Calculated properties

| Formula | System | Theory | Magnetic moment at the Mn solute site [μB] |
|---|---|---|---|
| Mn at the Σ5 (210)[001] symmetric tilt grain boundary in fcc Cu | substituting for Cu, 7.0 solute atoms per nm² | DFT-LDA | 3.71 |
| Mn at the (112̄3)[11̄00] symmetric tilt grain boundary in hcp Ru | sitting substitutionally on Ru positions, solute excess counted as 3.63 solute atoms per nm² | DFT-LDA | 2.84 |